HSE06 run on Ti3Cu4 (space group I4/mmm, no. 139), biaxial ε∥ = -2%, (001) plane finished: net magnetization = 0.09 μ_B/atom
BEEF-vdW run on HRhS2 (space group Pmn21, no. 31), ε_biax = +2% in the (010) plane, all other strains zero finished: frequency of the lowest Γ-point optical mode (negative values denote imaginary frequencies) = 77.42 1/cm